With B3LYP-D4/C-PCM with 12 explicit outer waters, we obtain for [Sn(C2H8N2)(C2H9N2)(OH)]2+ in water (seesaw, singlet, ligand bound by 3 amine N, protonated at amine N; ligand, in any protonation state: ethylenediamine) an average Sn–N(amine) bond length of 2.455 Å, a d_avg(Sn–OH) of 2.122 Å, a H-bond count with outer waters (solute as donor) of 5 and a no. of H-bonds accepted from outer H₂O of 1.